According to optB88-vdW, Pb₅SnS₅Te [P3m1] (remark: doubtful: the gap is so narrow that the bands may be crossed or inverted) has a calculated band gap of 0.13 eV.

According to GGA-PBEsol, Rb₂InBiI₆ [R3̄] (ε_biax = -3.6% in the (112̄0) plane) has a calculated band gap of 0.61 eV.

According to HSEsol, Zn₂AsBr [I4̄2d] has a calculated band gap of 2.04 eV.

At the N12-SX level, InGaO₃ [Pcca] shows a calculated band gap of 3.28 eV. As measured, InGaO3 (β-Ga2O3 type, C2/m) has a band gap of 3.3 eV (approximate).